DFT results

We ran HSE06 + spin-orbit coupling on In0.0625Ga0.9375As0.75Sb0.25/AlAs1−xSbx (x = 0.3125) (substrate: In0.375Ga0.625As(001)) and found that its conduction band offset ΔE_c (positive if lower in the first layer) is 0.463 eV, its valence band offset ΔE_v (positive if lower in the second layer) is 0.404 eV, its theoretical band gap E_g of the first layer is 0.731 eV and its theoretical band gap E_g of the second layer is 1.599 eV.